{"formula": "α-cristobalite SiO2(101) with 4.9 single silanols per nm²", "case": "band of the O-H stretch of hydrogen-bonded OH bonded to Hf and Si (one mode per cell) at the reacting site before the step O-HfBr3* + H → O-HfBr2* + HBr (earlier: HfBr4 binds at O-H and loses Br as HBr), 1.6 nm² cell", "xc": "PBEsol", "remark": "not checked against measurements; rough, from few k-points", "sum of the two in-plane components of the infrared intensity per cell [km/mol]": 880}